crystal; symmetry; functional; real permittivity ε′ at 633 nm; absorptive part ε2 of the complex permittivity for 633 nm light
Y2PdS; Cmcm; DFT-r2SCAN; -0.82; 12
SrAu3Ge; P4/nmm; DFT-r2SCAN; -7.6; 18
MgRhAl11; C2/m; DFT-r2SCAN; -27; 32
RhTeS2; R-3m; DFT-r2SCAN; 2.3; 20
La2IrTe; R3m; r²SCAN+rVV10; 12; 11
La4IrPTe2; P2/m; r²SCAN+rVV10; 13; 3.6
Ba2Au5Ga4; Fmmm; DFT-r2SCAN; -7.2; 16
ScNbFe2; Fm-3m; DFT-r2SCAN; 1.6; 27
Y2Ru; I4/mmm; r²SCAN+rVV10; -0.97; 16
NiPdTe2; P-1; DFT-r2SCAN; -6.6; 13
Cr3Rh3Ir2; Immm; DFT-r2SCAN; -8.1; 35
Mg3Rh2Si; Fd-3m; DFT-r2SCAN; 0.05; 24
Ba2CuAsP; Pmmn; r²SCAN+rVV10; 6.3; 6.1
Sc4HfIn5; P4/mmm; DFT-r2SCAN; 5.0; 17
IrZn15; P-6m2; DFT-r2SCAN; -7.9; 31
CuAg12Au3; P4/mmm; DFT-r2SCAN; -16; 1.5
TiN; P63/mmc; DFT-r2SCAN; -6.4; 13
Y6In2C; Fm-3m; DFT-r2SCAN; -0.99; 17
CaZnIn5; P4/mmm; DFT-r2SCAN; -23; 18
Y3Sc2Rh3; Cmcm; DFT-r2SCAN; -0.18; 16
BaCaAu4In2; R-3m; DFT-r2SCAN; -11; 9.0
CaAg2SiTe4; I222; r²SCAN+rVV10; 13; 3.4
Pd3Se4; Fd-3m; DFT-r2SCAN; -6.0; 21
PdPt7Ge2Bi2; I4/mmm; DFT-r2SCAN; -13; 20
ScIn2Sn; P4/mmm; DFT-r2SCAN; -14; 27
Pd8Pt2In; C2/m; DFT-r2SCAN; -16; 19
ordered Sc3.5In1.5N; Cmmm; DFT-r2SCAN; 5.6; 19
ScHfIn2; P4/mmm; DFT-r2SCAN; 4.4; 17
HfTaMoIr; F-43m; DFT-r2SCAN; 9.2; 30
ordered Mg0.7Zn0.3; C2/m; DFT-r2SCAN; -32; 18
ZrGa3; Pm-3m; DFT-r2SCAN; -7.1; 17
Ru9Al3B8; P-62m; DFT-r2SCAN; 10; 17